DFT results

ferroelectric NbLiO$_{3}$ in R3c, (11$\bar{2}$0) slab, 7.7 Å film / optB88-vdW (remark: doubtful: it includes the strain energy of another functional's geometry) / surface energy σ 1.39 J m-2
IrMn$_{2}$Ge in F$\bar{4}$3m, (110) slab, 6.2 Å film / r2SCAN (remark: doubtful: it includes the strain energy of another functional's geometry) / surface energy σ 0.76 J m-2
D019 Al$_{3}$Y, (0001) slab, 4.6 Å film / PBE (remark: doubtful: it includes the strain energy of another functional's geometry) / surface energy σ 1.21 J m-2
zinc-blende GaSb in F$\bar{4}$3m, (110) slab, 6.5 Å film / r2SCAN / surface energy σ 0.59 J m-2
Nb$_{2}$TaHfN$_{4}$ in P3m1, (11$\bar{2}$0) slab, 7.5 Å film / r2SCAN (remark: doubtful: it includes the strain energy of another functional's geometry) / surface energy σ 2.67 J m-2
hcp Zn, (10$\bar{1}$0) slab, 11.5 Å film / PBEsol (remark: doubtful: it includes the strain energy of another functional's geometry) / surface energy σ 0.90 J m-2; vs observed: Zn (P63/mmc): mean surface energy 0.83 J/m² (solid at melting point)
SiSe$_{2}$ in I$\bar{4}$2d, (110) slab, 12.1 Å film / AM05 (remark: doubtful: it includes the strain energy of another functional's geometry) / surface energy σ 0.46 J m-2
Cu3SbSe4 in I-42m, (100) surface, 5.6 Å film / PET-OMat-S (machine-learned potential) / surface energy σ 0.48 J m-2
TiWNi4 in C2/m, (100) surface, 3.9 Å film / PET-OMat-S (machine-learned potential) / surface energy σ 2.46 J m-2
rock-salt BaO, (110) slab, 11.9 Å film / rigid-ion Morse (force field) / surface energy σ 1.00 J m-2
L10 CuNi in P4/mmm, (110) surface, 15.7 Å film / MEAM (force field) / surface energy σ 1.57 J m-2
Zn$_{2}$MgO$_{3}$ in Imm2, (010) slab, 9.8 Å film / SevenNet-l3i5+D3(BJ) (machine-learned potential) / surface energy σ 1.21 J m-2
rock-salt YN, (001) slab, 12.1 Å film / PBEsol / surface energy σ 1.13 J m-2
Ge3SSeTe in Cm, #8, (0 1 0) surface, 10.0 Å film / PBE / surface energy σ 0.21 J m-2
C54 TiGe2 in Fddd, (100) surface, 6.2 Å film / PET-OMat-S (machine-learned potential) / surface energy σ 1.47 J m-2
B1 NaBr, (110) slab, 4.2 Å film / PBE (remark: doubtful: it includes the strain energy of another functional's geometry) / surface energy σ 0.21 J m-2; vs observed: NaBr (Fm-3m): surface energy 0.178 J/m² ((001) face, extrapolated to 0 K, cleavage or contact angle)
hexagonal NbSi$_{2}$, (0001) slab, 4.4 Å film / LDA (remark: doubtful: it includes the strain energy of another functional's geometry) / surface energy σ 2.42 J m-2
TiRuGe in P4/nmm, (001) surface, 12.1 Å film / PBEsol / surface energy σ 1.04 J m-2
hexagonal LiO, (11$\bar{2}$0) slab, 4.7 Å film / PW91 (remark: doubtful: it includes the strain energy of another functional's geometry) / surface energy σ 1.03 J m-2
B20 CoSi, (001) slab, 8.9 Å film / optB86b-vdW (remark: doubtful: it includes the strain energy of another functional's geometry) / surface energy σ 2.27 J m-2
NbP in I4$_{1}$md, (110) slab, 12.9 Å film / WC (remark: doubtful: it includes the strain energy of another functional's geometry) / surface energy σ 2.47 J m-2
NbTaAsP in Imm2, (010) slab, 6.9 Å film / optB88-vdW (remark: doubtful: it includes the strain energy of another functional's geometry) / surface energy σ 2.53 J m-2
D019 GaFe$_{3}$ in P6$_{3}$/mmc, (0001) slab, 6.2 Å film / SevenNet-l3i5 (machine-learned potential) / surface energy σ 1.68 J m-2
MgCa in Cmmm, (100) slab, 5.9 Å film / PBE / surface energy σ 0.62 J m-2